- (1 0 0) NbPt6Ni2 surface in C2/m, 11.0 Å thick film: HSE12s work function Φ 5.04 eV
- Ni2AuSn4 in R-3m, Pd on the Au site (PdAu), 1-in-4 replacement: DFT-HSE06 substitutional energy -0.94 eV